Simulation summary

When Al6CuNi3Pt2 in Amm2, No. 38 is calculated with WC, the density of states within about 0.4 eV of the Fermi energy is 0.335 states/eV per atom.

We ran r²SCAN+D3(BJ) on Br4Ge in I-42m, No. 121 (at 3 GPa) (remark: doubtful) and found that its hole eff. mass (directional harmonic avg.) is 0.817 m₀.

When wurtz-stannite Cu2GeSe4Zn is calculated with rSCAN (remark: doubtful: it includes the strain energy of another functional's geometry), the ΔEf is -0.43 eV per atom.

We ran HSE06 on Bi2FeO6Sc in P4/mmm, No. 123 (on the lattice of Bi2FeAlO6) (remark: doubtful) and found that its theoretical band-gap energy is 0.74 eV.

We ran LDA on PbS3Sn in Pm-3m, No. 221 (at 12 GPa) and found that its bulk modulus B is 123 GPa.

When Se8V9 in P1, No. 1 is calculated with PET-OMAD-S (machine-learned potential), the ΔEf is -0.72 eV per atom.

We ran GGA-PBEsol on Ni5PdSe2Te6 in R3m, No. 160 (at 2 GPa) and found that its density of states within about 0.4 eV of the Fermi energy is 0.586 states/eV per atom.

We ran MACE-MPA-0 (machine-learned potential) on CuMn5Pt6 in C2/m, No. 12 (remark: not the ground state) and found that its average volume per atom is 15.0 A^3/atom.